SrCaRe2O6 (space group P21/m) by DFT-r2SCAN => D_calc 8.16 g/cm³, atomisation energy per atom 5.90 eV/atom
Ti2MoZn (space group Fm-3m) by the learned potential PET-MAD, at its own relaxed structure and not DFT's => volume after relaxation with a machine learning potential 15.27 Å^3/atom, MLIP formation energy (MLIP-relaxed structures) -0.258 eV/atom, MLIP energy above competing phases (MLIP-relaxed structures) -28 meV atom⁻¹
CsRbI2 (space group P4/mmm) by r2SCAN+rVV10 => net magnetization 0.00 μB per atom
CsMnP (space group P4/nmm) by DFT-PBE => net magnetization 0.00 μB per atom
Tl2ThF6 (space group P-62m) by DFT-HSE06 => theoretical energy band gap 4.78 eV
AgAsF6 (space group R-3) by r2SCAN+U => theoretical minimum vertical gap between the valence and conduction bands 2.90 eV
Y6Bi2Se5S7 (space group Pm) by r2SCAN+D4 => E_form -1.83 eV/atom
ThGeTe (space group P4/nmm) by DFT-PBE => D_calc 8.69 g/cm³, energy relative to competing phases 36 meV atom⁻¹, atomisation energy per atom 5.11 eV/atom, electronic density of states at the Fermi level N(E_F) 0.23 per eV per atom; vs lab value: ThGeTe (tetragonal): density = 8.97 g/cm³ (powder, X-ray density)
SrHCl (space group P4/nmm) by G0W0@r2SCAN => theoretical direct–fundamental quasiparticle gap difference (G₀W₀, electron–hole interaction neglected) 0.00 eV
ThTiB4 (space group Cmmm) by DFT-PBE => theoretical energy band gap 0.00 eV
WReB8 (space group P-6m2) by DFT-r2SCAN => cell volume per atom 8.1 Å^3/atom
Rb2GeBr6 (space group Fm-3m) by r2SCAN+rVV10 => E_form -1.26 eV/atom